First-principles data

crystal & symmetry & system & functional & remark & result \\
\hline
monoclinic Sc$_3$Ni$_7$P$_4$ & C2/m & neutral $\mathrm{V_{Sc}}$ center (16-fold site), 28-site supercell & DFT-PBEsol & - & density of electronic states g(E) within roughly 0.4 eV on either side of the Fermi level 0.607 states/eV per atom \\
(010) monoclinic Co$_4$PdNi$_3$ surface & C2/m & 3.8 Å thick film & DFT-r2SCAN & - & avg. NN distance r$_{NN}$ 2.341 Å; film thickness (nucleus to nucleus) 2.720 Å; shortest interatomic distance d$_{min}$ 2.222 Å \\
Sr2ZnGa2 & C2/m & neutral Zn-on-Ga antisite (4-fold site), 30-atom cell & DFT-r2SCAN & - & density of electronic states g(E) within roughly 0.4 eV on either side of the Fermi level 0.567 states/eV per atom \\
hexagonal Ca$_2$Cu$_2$AsSb & P$\bar{6}$m2 & - & HSE12s & doubtful: the average over energy may be far from the value at the Fermi level itself, and can even change the other way & density of electronic states g(E) within roughly 0.4 eV on either side of the Fermi level 0.083 states/eV per atom \\
(010) orthorhombic Sc$_3$NiCu$_2$ surface & Cmmm & 13.4 Å thick film & DFT-PBEsol & - & density of electronic states g(E) within roughly 0.2 eV on either side of the Fermi level 0.845 states/eV per atom \\
(001) monoclinic TaW$_3$Si$_8$ surface & C2/m & 7.9 Å thick film & DFT-PBEsol & - & surface energy γ 2.6 J m-2 \\
tetragonal PtPd$_9$Bi$_2$ & P4/mmm & neutral $\mathrm{Bi_{i}}$ center, 24 atoms per supercell, pure elements as reference & SevenNet-0 (machine-learned potential) & doubtful: the cell, or its vacuum, may be too small for this result & ΔE$_f$ 2.1 eV \\
orthorhombic BaCo$_2$S$_3$ & Cmcm & $\mathrm{Cl_{S}}$ center (4-fold site), 1-in-12 replacement & DFT-r2SCAN & - & a 8.549 Å; unit-cell edge length b 10.87 Å; cell parameter along the c axis 5.444 Å; avg. dopant–NN distance (4 neighbors) 2.490 Å; change in cell volume per atom 0.123 % \\
(11$\bar{2}$0) rhombohedral Ba$_6$IrPt surface & R$\bar{3}$ & 11.4 Å thick film & DFT-HSE06 & - & density of electronic states g(E) within roughly 0.2 eV on either side of the Fermi level 0.792 states/eV per atom \\
trigonal TiMoCN & P3 & neutral $\mathrm{V_{N}}$ center, 36-site supercell & optPBE-vdW & - & density of electronic states g(E) within roughly 0.4 eV on either side of the Fermi level 0.428 states/eV per atom \\
La8PtAs3Te4 & R-3m & Se substituting for Te (site 1 of 2), 1 in 8 & DFT-r2SCAN & - & density of electronic states g(E) within roughly 0.4 eV on either side of the Fermi level 0.600 states/eV per atom \\
monoclinic Zr$_3$TiMoC$_5$ & Cm & neutral $\mathrm{Ti_{Zr}}$ center (site 3 of 3), 30-site supercell & DFT-HSE06 & doubtful: the cells may differ in a second way, such as a distortion that only some of them made, so their differences needn't come from the stated change & density of electronic states g(E) within roughly 0.4 eV on either side of the Fermi level 0.142 states/eV per atom \\